DFT results

Calculations on TiNbAl2 [P4/mmm] with PET-OMat-S (machine-learned potential) yield a B$_{0}$ of 124 GPa. With SevenNet-l3i5 (machine-learned potential), we obtain for B2 AlNi [Pm-3m] a B$_{0}$ of 163 GPa. In the lab, AlNi (Pm-3m) shows a bulk modulus of 166 GPa. Calculations on GaScYN$_{3}$ [P3m1, no. 156] with PBE yield a B$_{0}$ of 179 GPa. Calculations on rock-salt hafnium mononitride [Fm-3m, no. 225] with LAK yield a B$_{0}$ of 279 GPa. Measurements on HfN (Fm-3m) find a bulk modulus of 306 GPa (rock salt). Calculations on MgSnAs2 [R3m] with SevenNet-0 (machine-learned potential) yield a B$_{0}$ of 39 GPa. With PET-OMat-S (machine-learned potential), we obtain for MoTiTa$_{2}$O$_{8}$ [Imm2, no. 44] a B$_{0}$ of 197 GPa. Calculations on YScN2 [P3m1] with PET-MAD-S 1.6 (machine-learned potential) yield a B$_{0}$ of 164 GPa. Calculations on TlCr$_{2}$ [I4/mmm, no. 139] with PBEsol yield a B$_{0}$ of 169 GPa.